LAK on r2SCAN geometries run on amorphous In-Ga-Zn-O (In:Ga:Zn = 3:2:1), O atom (bonded to 4 In; 3.86 Å from the defect) at interstitial H (charge -1; as H on metal; nearest metals In at 1.8 Å, Ga at 1.9 Å, Ga at 2.3 Å, In at 2.6 Å and Ga at 3.7 Å) (remark: such values missed their lab check; a learned potential made the glass; usually not the lowest form at this charge; includes a lasting rearrangement of the glass) finished: nuclear quadrupole coupling constant C_Q of ¹⁷O = 2.93 MHz